Calculated properties

## orthorhombic CePu2H8 (space group Immm)
HSE06 results
computed Eg: 0.00 eV

## RbTl2CaCl5 (space group Immm)
HSE06 results
computed Eg: 4.96 eV

## TlCuUS3 (space group Cmcm)
HSE06 results
computed Eg: 2.03 eV

## monoclinic BaSr4Pt (space group C2/c)
r2SCAN results
computed Eg: 0.00 eV